First-principles data

Task: estimate the ωB97M-V/SMD//B3LYP-D4 result for the third intermediate in the aqueous cleavage of the Ta-O bond of TaO(OH)2-OTaO(OH)2 (a cluster model of Ta2O5) by HF2⁻ with NH4⁺ (3 further explicit waters, etchant at 1 mol/L, its parts already together, a path on which the metal first binds the new group; at this point: with the bond whole and a new group other than water on the metal).
Answer: Ta-O Wiberg bond order (bond to the leaving group) 0.49